transition-state theory on rev-vdW-DF2//r2SCAN+rVV10 (no better than guessing on published processes) gives the initial uptake of MoCl5 after the inhibitor trimethoxy(propyl)silane (100 Pa; a layer with a one-molecule gap in each cell wherever it stays) on model Mo native-oxide surface (amorphous MoO3, 4.1 OH sites/nm²) with respect to amorphous SiO2 (4.1 OH sites/nm²) (precursor at 10 Pa) (remark: this method missed its lab check on sticking probabilities; first steps on ideal surfaces, not a film's selectivity; one patch of a glass that a learned potential made; the limits are for a further step that takes 1 s or no time; the slab has a lower form; this approach missed its lab check on selectivity; uptake on SiO2 may be too low; uptake on oxidised Mo is rough) a lower limit of log10 of the uptake rate on oxidised Mo over that on SiO2 (250 °C) of -1.5, a lower limit of log10 of the uptake rate on oxidised Mo over that on SiO2 (400 °C) of -1.1, a lower limit of log10 of the uptake rate on oxidised Mo over that on SiO2 (550 °C) of -0.9, a upper limit of log10 of the uptake rate on oxidised Mo over that on SiO2 (250 °C) of 1.9, a upper limit of log10 of the uptake rate on oxidised Mo over that on SiO2 (400 °C) of 2.2 and a upper limit of log10 of the uptake rate on oxidised Mo over that on SiO2 (550 °C) of 2.0.